At the r²SCAN level, Au on Hf's site in monoclinic HfO2 (space group P21/c) (in its lowest form at each charge) (remark: not checked against measurements) shows a lowest principal value of the elastic dipole tensor for q = +1, EF = E_VBM (positive = expansive) of -8.2 eV, a middle principal elastic dipole moment at charge +1, Fermi level at VBM (sign convention: positive expands the crystal) of 1.3 eV and a largest principal value of the elastic dipole tensor in charge state +1 with the Fermi level at the VBM (positive for lattice expansion) of 8.4 eV.

At the DD-r²SCAN level, the Hᵢ-Hᵢ associate in zircon (ZrSiO₄) (lowest-energy configuration for each charge state) (remark: the pair may not be bound; not checked against measurements) shows a lowest principal value of the elastic dipole tensor for q = +2, EF = E_VBM (positive = expansive) of 4.1 eV, a middle principal elastic dipole moment at charge +2, Fermi level at VBM (sign convention: positive expands the crystal) of 6.5 eV and a largest principal value of the elastic dipole tensor in charge state +2 with the Fermi level at the VBM (positive for lattice expansion) of 7.3 eV.

At the r²SCAN level, the point defect Nb_{Ru} in hcp Ru (remark: the same calculation in PBEsol missed its lab check) shows a lowest eigenvalue of the elastic dipole tensor (positive for lattice expansion) of 7.9 eV, a middle principal value of the elastic dipole tensor Pij (positive = expands the crystal) of 7.9 eV and a largest eigenvalue of the defect force-dipole tensor (positive when the defect expands the lattice) of 10.1 eV.

According to r²SCAN, the point defect Pd_{Si} in diamond cubic Si (space group Fd3̄m, cubic) (lowest-energy configuration for each charge state) (remark: the spin is unsure) has a lowest principal value of the elastic dipole tensor for q = -1, EF = E_VBM (positive = expansive) of -8.0 eV, a middle principal elastic dipole moment at charge -1, Fermi level at VBM (sign convention: positive expands the crystal) of -2.3 eV and a largest principal value of the elastic dipole tensor in charge state -1 with the Fermi level at the VBM (positive for lattice expansion) of 6.9 eV.

At the PBEsol level, the point defect Mnᵢ in β-Ga₂O₃ (in the lowest-energy configuration along its migration path) (remark: a rival form or path lies close; the supercell may bias an open shell's anisotropy; not checked against measurements) shows a lowest principal value of the elastic dipole tensor for q = +3, EF = E_VBM (positive = expansive) of 14.1 eV, a middle principal elastic dipole moment at charge +3, Fermi level at VBM (sign convention: positive expands the crystal) of 16.2 eV and a largest principal value of the elastic dipole tensor in charge state +3 with the Fermi level at the VBM (positive for lattice expansion) of 21.0 eV.

According to HSE06, the F_{O}-V_{La} associate in hexagonal La₂O₃ (lowest-energy configuration for each charge state) (remark: the supercell may bias an open shell's anisotropy; not checked against measurements) has a lowest principal value of the elastic dipole tensor for q = -3, EF = E_VBM (positive = expansive) of 6.0 eV, a middle principal elastic dipole moment at charge -3, Fermi level at VBM (sign convention: positive expands the crystal) of 11.3 eV and a largest principal value of the elastic dipole tensor in charge state -3 with the Fermi level at the VBM (positive for lattice expansion) of 11.6 eV.

At the DD-r²SCAN level, Zn on Ga's site next to interstitial H in InGaZnO4 (space group P2/m) (with its cations ordered, in its lowest form at each charge) (remark: the supercell may bias an open shell's anisotropy; not checked against measurements) shows a lowest principal value of the elastic dipole tensor for q = +1, EF = E_VBM (positive = expansive) of 7.5 eV, a middle principal elastic dipole moment at charge +1, Fermi level at VBM (sign convention: positive expands the crystal) of 8.6 eV and a largest principal value of the elastic dipole tensor in charge state +1 with the Fermi level at the VBM (positive for lattice expansion) of 15.3 eV.

According to r²SCAN, the point defect Pd_{Ta} in WC-type TaN (remark: not checked against measurements) has a lowest eigenvalue of the elastic dipole tensor (positive for lattice expansion) of -4.2 eV, a middle principal value of the elastic dipole tensor Pij (positive = expands the crystal) of 5.5 eV and a largest eigenvalue of the defect force-dipole tensor (positive when the defect expands the lattice) of 5.5 eV.

According to r²SCAN, the B_{Mg}-V_{O} associate in MgO (magnesium oxide) (space group Fm3̄m, cubic) (lowest-energy configuration for each charge state) (remark: the supercell may bias an open shell's anisotropy; not checked against measurements) has a lowest principal value of the elastic dipole tensor for q = +2, EF = E_VBM (positive = expansive) of 2.9 eV, a middle principal elastic dipole moment at charge +2, Fermi level at VBM (sign convention: positive expands the crystal) of 5.1 eV and a largest principal value of the elastic dipole tensor in charge state +2 with the Fermi level at the VBM (positive for lattice expansion) of 10.6 eV.

At the DD-r²SCAN level, the point defect Ca_{Si} in 4H-SiC (lowest-energy configuration for each charge state) (remark: the spin is unsure; not checked against measurements) shows a lowest eigenvalue of the elastic dipole tensor in charge state 0 (positive for lattice expansion) of 16.7 eV, a middle principal value of the elastic dipole tensor Pij at q = 0 (positive = expands the crystal) of 21.1 eV and a highest principal component of the elastic dipole tensor, P_max (charge state 0, positive for expansion of the host) of 21.4 eV.

At the HSE06 level, the Hᵢ-Hᵢ associate in wurtzite AlN (lowest-energy configuration for each charge state) (remark: the pair may not be bound; not checked against measurements) shows a lowest principal value of the elastic dipole tensor for q = +2, EF = E_VBM (positive = expansive) of 3.8 eV, a middle principal elastic dipole moment at charge +2, Fermi level at VBM (sign convention: positive expands the crystal) of 6.8 eV and a largest principal value of the elastic dipole tensor in charge state +2 with the Fermi level at the VBM (positive for lattice expansion) of 23.2 eV.

At the DD-r²SCAN level, the F_{O}-Mg_{In} associate in bixbyite In₂O₃ (lowest-energy configuration for each charge state) (remark: not checked against measurements) shows a lowest eigenvalue of the elastic dipole tensor in charge state 0 (positive for lattice expansion) of -4.8 eV, a middle principal value of the elastic dipole tensor Pij at q = 0 (positive = expands the crystal) of -3.8 eV and a highest principal component of the elastic dipole tensor, P_max (charge state 0, positive for expansion of the host) of -3.0 eV.